{"formula": "SiH₃SiHSiH₃ adsorbate on the Si-terminated (011) surface of PtSi (axis setting b < a < c) precovered with 5.1 F atoms per nm²", "case": "periodic surface cell of 1.58 square nanometres", "xc": "RPBE//rev-vdW-DF2", "remark": "the same calculation in rev-vdW-DF2 missed its lab check on clean surfaces", "ΔE_form (ref. SiH₄(g) and H₂(g)) [eV]": 0.93, "adsorption energy penalty vs. the clean surface (positive = weaker binding) [eV]": 1.28}
{"formula": "PH on Al/Ru-terminated RuAl(110)", "xc": "RPBE//rev-vdW-DF2", "remark": "the same calculation in rev-vdW-DF2 missed its lab check", "ΔE_form (ref. PH₃(g) and H₂(g)) [eV]": -1.30}
{"formula": "O vacancy defect near the interface of an amorphous SiO₂ film with a β-Ga₂O₃(-201) substrate", "case": "1.7 Å into the β-Ga2O3 from interface 2, at a site bonded to 3 Ga, Fermi level at the VBM of β-Ga2O3, against O2 molecules", "xc": "HSE", "remark": "one site in one model; not checked against measurements", "formation energy of the 0 charge state [eV]": 3.79}
{"formula": "atomic H adsorbed on Si-terminated Mo3Si(110) precovered with 14.8 H per nm²", "case": "1.35 nm² cell", "xc": "rev-vdW-DF2", "remark": "this method missed its lab check on clean surfaces", "energy of formation from H₂(g) [eV]": -0.20, "adsorption energy penalty vs. the clean surface (positive = weaker binding) [eV]": -0.11}
{"formula": "SiF adsorbed on the Rh (100) facet", "xc": "RPBE//rev-vdW-DF2", "remark": "the same calculation in rev-vdW-DF2 missed its lab check", "formation energy E_f with respect to gaseous HF, SiH₄ and H₂ [eV]": -3.28}
{"formula": "Al(C2H5)3Cl adsorbed on Al/Cu-terminated θ-CuAl2(101)", "xc": "r2SCAN+rVV10//rev-vdW-DF2", "remark": "the same calculation in rev-vdW-DF2 missed its lab check", "formation energy relative to Al(s), CH₄(g), HCl(g) and H₂(g) [eV]": 2.32}
{"formula": "CNH₂ adsorbate on D0₂₃-type ZrAl₃(110), Al termination", "xc": "RPBE//rev-vdW-DF2", "remark": "the same calculation in rev-vdW-DF2 missed its lab check", "formation energy E_f with respect to gaseous CH₄, NH₃ and H₂ [eV]": 2.18}
{"formula": "N_O centre near the interface of Al₂O₃-capped Al₀.₂₅Ga₀.₇₅N(0001)", "case": "2.9 Å into the amorphous Al2O3 from interface 2, the N face, (000-1), of Al0.25Ga0.75N against Al2O3, at a site bonded to 3 Al, Fermi level at the VBM of Al0.25Ga0.75N, against N2 molecules and O2 molecules", "xc": "HSE", "remark": "one site in one model; its depth differs with its charge; not checked against measurements", "formation energy of the +1 charge state [eV]": 5.35}
{"formula": "interstitial H near the interface of nitrided SiO2 on Si(110)", "case": "9.4 Å into the Si from interface 1, bonded to 2 Si at charge +1, bonded to 1 Si at charge -1, Fermi level at the VBM of Si, against H2 molecules", "xc": "HSE", "remark": "one site in one model; not checked against measurements", "formation energy of the +1 charge state [eV]": 0.82, "formation energy of the 0 charge state [eV]": 1.73}
{"formula": "fluorine interstitial defect in amorphous In-Ga-Zn oxide of metal composition In:Ga:Zn = 1:2:1", "case": "site where it relaxes to a fluoride ion in charge state -1, d(F–Zn) = 1.97, 2.10 Å, d(F–Ga) = 1.99 Å, E_F = E_CBM, μ_F = ½E(F₂)", "xc": "HSE", "remark": "a learned potential made the glass; not checked against measurements; one site in one model", "energy required to form the defect in charge state -1 [eV]": -3.19}
{"formula": "a Si vacancy near the interface of HfSiO4 on Si(001)", "case": "4.6 Å into the Si from interface 1, the upper (001) face of Si against HfSiO4, at a site bonded to 4 Si, Fermi level at the VBM of Si, against Si", "xc": "HISS", "remark": "one site in one model; a nearby site is lower; a lower state of another sort isn't counted; not checked against measurements", "formation energy of the +2 charge state [eV]": 3.65, "formation energy of the 0 charge state [eV]": 3.86, "formation energy of the -2 charge state [eV]": 6.27}
{"formula": "O interstitial near the amorphous HfO₂/amorphous In₃GaZn₂O₈ interface", "case": "on the a-In₃GaZn₂O₈ side, 5.4 Å from interface 2, bonds: 2 O at charge +2, 2 In and 1 Zn at charge -2, Fermi level at the valence band maximum of a-In₃GaZn₂O₈, chemical potential from O₂ molecules", "xc": "r²SCAN", "remark": "one site in one model; includes a wider rearrangement of the stack; the defect moves or rebonds away from this site; not converged with the cell's size; its depth differs with its charge; not checked against measurements", "formation energy of the -1 charge state [eV]": 1.33, "formation energy of the -2 charge state [eV]": 1.73}
{"formula": "As_Ga centre near the interface of HfO₂-capped GaAs(110)", "case": "4.9 Å into the GaAs from interface 2, the lower (110) face of GaAs against HfO2, at a site bonded to 4 As, Fermi level at the VBM of GaAs, against grey As and α-Ga", "xc": "HISS", "remark": "one site in one model; a hybrid's energy for a metal is a doubtful reference; not checked against measurements", "formation energy of the +2 charge state [eV]": 1.41, "formation energy of the +1 charge state [eV]": 1.85, "formation energy of the 0 charge state [eV]": 2.69, "formation energy of the -1 charge state [eV]": 4.48, "formation energy of the -2 charge state [eV]": 5.61}
{"formula": "O_i near the interfaces of the Hf₀.₅Zr₀.₅O₂/SiO₂/Si(001) stack", "case": "0.3 Å into the amorphous Hf0.5Zr0.5O2 from interface 2, the first interface of SiO2 with Hf0.5Zr0.5O2, bonded to 1 Hf + 1 O + 1 Zr at charge 0, bonded to 1 Si + 1 Zr at charge -2, Fermi level at the VBM of Si, against O2 molecules", "xc": "HSE", "remark": "one site in one model; the defect moves or rebonds away from this site; not checked against measurements", "formation energy of the -2 charge state [eV]": -0.50}
{"formula": "SiHI₂ adsorbed on Si-terminated CoSi₂(111) precovered with 9.0 Cl per nm²", "case": "periodic surface cell of 1.12 square nanometres", "xc": "r2SCAN+rVV10//rev-vdW-DF2", "remark": "the same calculation in rev-vdW-DF2 missed its lab check on clean surfaces; may include a further rebuilding of the surface", "formation energy E_f with respect to gaseous HI, SiH₄ and H₂ [eV]": -0.75}
{"formula": "adsorbed Ta(NH)I₃ on ε-TaN(10-11) (N termination)", "xc": "rev-vdW-DF2", "remark": "this method missed its lab check; a pose with a barely broken bond is lower; some starts fell apart, so it may be short-lived", "formation energy relative to Ta(s), HI(g), NH₃(g) and H₂(g) [eV]": -6.63}
{"formula": "Hf(CH3O)(MeCp)2N adsorbed on Hf/N-terminated HfN(100)", "xc": "rev-vdW-DF2", "remark": "this method missed its lab check", "formation energy with Hf(s), CH₄(g), H₂O(g), NH₃(g) and H₂(g) as reference species [eV]": 7.91}
{"formula": "hexagonal NbSi₂", "sg": "P6₂22", "case": "neutral vacancy on the Si sublattice (V_Si), chemical-potential range limited by precipitation of the pure elements or by vacancies forming spontaneously, without other compounds as competing phases", "xc": "RPBE on r2SCAN geometries", "remark": "not checked against measurements", "E_f (Nb-rich) [eV]": 1.50, "E_f (Si-rich) [eV]": 2.29}
{"formula": "N adatom on Al-terminated NiAl(100)", "xc": "optB88-vdW//rev-vdW-DF2", "remark": "the same calculation in rev-vdW-DF2 missed its lab check", "ΔE_form (ref. NH₃(g) and H₂(g)) [eV]": -0.80}
{"formula": "interstitial O near the SiO₂/Al₀.₂₅Ga₀.₇₅N interfaces on both polar faces", "case": "0.4 Å into the amorphous SiO2 from interface 2, the N face, (000-1), of Al0.25Ga0.75N against SiO2, bonded to 1 N + 1 Si at charge +1, bonded to 1 Al + 1 Ga + 1 Si at charge -2, Fermi level at the VBM of Al0.25Ga0.75N, against O2 molecules", "xc": "r²SCAN", "remark": "one site in one model; includes a wider rearrangement of the stack; not checked against measurements", "formation energy of the +1 charge state [eV]": -0.52}
{"formula": "H2O impurity (one molecule, intact or as two OH) in amorphous 1:1:2 In-Ga-Zn oxide", "case": "at a site beside a void where it rests at charge 0 as two hydroxyls, with O bonded to Zn at 2.06 Å, Zn at 2.08 Å, In at 2.18 Å, and O bonded to Ga at 1.90 Å, Zn at 2.07 Å, Fermi level at the conduction band minimum, against water vapour", "xc": "HSE", "remark": "a learned potential made the glass; not checked against measurements, and a related check on crystals missed; without dispersion; one site in one model", "energy required to form the defect in charge state 0 [eV]": -1.47}
{"formula": "P vacancy near the interface of HfO₂ on InP(001) with In surface termination", "case": "4.9 Å into the InP from interface 2, the lower cation-terminated (001) face of InP against HfO2, at a site bonded to 4 In, Fermi level at the VBM of InP, against black P", "xc": "r²SCAN", "remark": "one site in one model; not checked against measurements", "formation energy of the +1 charge state [eV]": 2.19, "formation energy of the 0 charge state [eV]": 2.90, "formation energy of the -1 charge state [eV]": 3.36, "formation energy of the -2 charge state [eV]": 4.71}
{"formula": "Ir(CH₂CH) adsorbed on the Ir (100) facet", "xc": "r2SCAN+rVV10//rev-vdW-DF2", "remark": "the same calculation in rev-vdW-DF2 missed its lab check", "formation energy E_f with respect to solid iridium and gaseous CH₄ and H₂ [eV]": 2.04}
{"formula": "O vacancy near the interface of SiO₂ on strain-relaxed Si₀.₅Ge₀.₅(001)", "case": "2-coordinate site (bonded to Si) in a-SiO₂, 3.1 Å away from interface 1, electron chemical potential at the Si₀.₅Ge₀.₅ VBM, O₂ molecules as reservoir", "xc": "HISS", "remark": "one site in one model; not converged with the cell's size; not checked against measurements", "formation energy of the +2 charge state [eV]": 9.07}
{"formula": "interstitial O near the interface of SiO2 on Si0.75Ge0.25(001) strained to Si", "case": "1.2 Å into the Si0.75Ge0.25 from interface 2, bonded to 2 Si at charge 0, Fermi level at the VBM of Si0.75Ge0.25, against O2 molecules", "xc": "HISS", "remark": "one site in one model; not checked against measurements", "formation energy of the 0 charge state [eV]": -3.88}
{"formula": "Al(N(CH3)2)(hfac) adsorbed on Al/Cu-terminated η2-CuAl(001) (axes b < c < a)", "case": "hfac: hexafluoroacetylacetonate", "xc": "RPBE//rev-vdW-DF2", "remark": "the same calculation in rev-vdW-DF2 missed its lab check", "formation energy, reference states Al(s), CH₄(g), NH₃(g), H₂O(g), HF(g) and H₂(g) [eV]": 10.91}